DFT results

- KLi6IrO6 in R-3m, No. 166, neutral vacant O site (Va_O), 28-atom host supercell: PBEsol average DOS within approximately ±0.4 eV of the Fermi level 0.321 states/eV per atom, DOS spin polarization near E_F -73.14 %, total magnetic moment per cell 4 Bohr magnetons, maximum local spin moment 1.095 Bohr magnetons